Simulation summary

trigonal NiAs₂O₆ (0001) surface (space group No. 162) by r²SCAN → surface energy 0.9 J m⁻²
cubic BaO₂ (barium peroxide) (space group No. 205) by r²SCAN → magnetization M 0.0 μB/atom
Cs4O (space group I41/amd), (112) surface by r2SCAN+rVV10 → surface energy 0.1 J m⁻²
tetragonal GaZn₃Li₄ (space group No. 115) by r²SCAN → ΔEf -0.3 eV per atom
tetragonal Y₂BC₂ (space group No. 139) by r²SCAN → r2SCAN electron-phonon resistivity at room temperature in the lowest-resistivity direction, including any SOC correction 16.60 uOhm cm
tetragonal BeMgGe₂As₄ (space group No. 121) by HSE → mean atomic volume 22 Å3/atom
monoclinic RuLaCa₂O₆ (space group No. 7), temperature: 300, mass of: Ca, mass: 76.5 by Boltzmann equation in r2SCAN, with Ca's mass set to 76.5 (remark: without scattering by spins) → average lattice thermal conductivity at room temperature (BTE, r2SCAN) with the atomic mass of one element changed 2.31 W/(m K), largest eigenvalue of κ_lat (r2SCAN, phonon BTE, T = 300 K, one element's mass altered) 2.39 W/(m K), lattice thermal conductivity along the least conductive direction at room temperature (BTE, r2SCAN, one element's atomic mass modified) 2.26 W/(m K), r2SCAN-BTE phonon thermal conductivity anisotropy factor (highest/lowest direction) at room temperature after changing the atomic mass of one element 1.06, isotopically pure average lattice thermal conductivity at room temperature (r2SCAN, BTE, one element's mass changed) 2.31 W/(m K), κL along a at room temperature (BTE, r2SCAN, one element's mass modified) 2.26 W/(m K)
LaY3S6 (space group P21/m), (30-1) surface by r2SCAN+rVV10 → ionization energy 6.2 eV